{"formula": "braggite (PdPt3S4)", "xc": "HSE06", "theoretical lowest direct bandgap [eV]": 1.35, "calculated density [g/cm^3]": 10.01, "decomposition energy (negative if stable) [meV/atom]": 39}
{"formula": "Si3H4", "sg": "I-4m2, #119", "case": "no spin", "xc": "r2SCAN", "cell volume per atom [Å³/atom]": 16.1}
{"formula": "HgCd2 (10-13)", "sg": "P63/mmc, #194", "xc": "r2SCAN+rVV10", "surface energy γ [J/m^2]": 0.63}
{"formula": "CeCmO4", "sg": "P4/mmm, #123", "xc": "r2SCAN", "compression modulus [GPa]": 183}
{"formula": "V2O5", "sg": "C2/c, #15", "case": "temperature: 300", "xc": "Boltzmann equation in PET-MAD, on a structure that the potential relaxed and DFT didn't", "MLIP-BTE ⟨κ_lat⟩ at 300 K [W/m-K]": 5.56, "MLIP-BTE lattice thermal conductivity κL in the best-conducting direction at 300 K [W/m-K]": 8.06, "Boltzmann-transport lattice thermal conductivity κl along the poorest-conducting direction at 300 K from a machine-learned force field [W/m-K]": 3.66, "ratio of κL along the most conductive direction to that along the least conductive at 300 K (Boltzmann transport, ML interatomic potential)": 2.20, "orientation-averaged phonon thermal conductivity at 300 K excluding phonon-isotope scattering (BTE with MLIP force constants) [W/m-K]": 5.56, "avg. phonon linewidth/frequency (300 K, BTE, ML potential) [%]": 2.73, "experiment": "V2O5 (Pmmn): thermal conductivity 4.4 W/(m K) (298 K)"}
{"formula": "cubic Mg3N2", "case": "wavelength: 589", "xc": "HSE06", "refractive index n at 589 nm from the HSE06 band structure": 2.20, "birefringence Δn (λ = 589 nm, HSE06 bands)": 0.000}
{"formula": "Os2GeSi2", "sg": "Pbcn, #60", "xc": "r2SCAN", "cell volume per atom [Å³/atom]": 14.5}
{"formula": "Sr2Ge", "sg": "Fm-3m, #225", "xc": "HSE06", "theoretical electronic band gap [eV]": 0.76}